MACE-MPA-0 (machine-learned potential) run on CuLa3Ni [#63] (remark: doubtful: the cell and its end members may not have kept one structure) finished: ΔH_mix relative to La3Cu2 (I4/mmm) and La3Ni2 (I4/mmm) = 4.456 meV per atom